clean Cu(111) surface, surface Cu atom (bonded to 9 Cu, and to Ta of the adsorbate; 0.1 Å below the adsorbate-free surface's top heavy atom) beside intact adsorbed TaCl5, adsorbed at a surface density of 1.14 × 10¹⁴ per cm² / r2SCAN ΔSCF on r2SCAN+rVV10 geometries (remark: its lab check passed, but had no case like this) / binding energy of the Cu 2p3/2 photoemission line (zero at the Fermi level, calibrated using one measured line): 933.19 eV / Cu 2p3/2 binding energy shift relative to the substrate peak: 0.39 eV / initial-state part of BE(Cu 2p3/2) − BE(substrate Cu 2p3/2): 0.58 eV / final-state term of ΔEB(Cu 2p3/2) relative to the substrate peak: -0.19 eV